Simulation summary

With MS2, we obtain for the hcp Ag(0001) surface in P6_3/mmc, No. 194 (7.1 Å thick) an average DOS within approximately ±0.2 eV of the Fermi level of 0.308 states/eV per atom.